Calculated properties

Formula	Functional	Remark	0 K dissociation energy [eV]
unimolecular decomposition of the free WO2H2 cation to O + W(O)H2⁺	ωB97M-V//ωB97X-D3(BJ)	not checked against measurements	4.02
the gas-phase dissociation Mn(MeCp)(CO)2⁻ → Mn(MeCp)(CO)⁻ + CO	ωB97M-V//ωB97X-D3(BJ)	not checked against measurements; spin-contaminated	1.66
gas-phase dissociation MnCp2⁺ → MnCp + Cp⁺	ωB97M-V//ωB97X-D3(BJ)	not checked against measurements; far from the other functionals	5.09
Fe(CO)(NO)2⁺ → Fe(NO)2⁺ + CO (gas phase)	ωB97M-V//ωB97X-D3(BJ)	not checked against measurements; spin-contaminated	1.15